First-principles data

When Pt3Si (phase not stated) is measured, the formation enthalpy is -211 kJ/mol (298 K). According to DFT-r2SCAN, orthorhombic Pt3Si [No. 62] has a formation energy per atom of -0.53 eV/atom.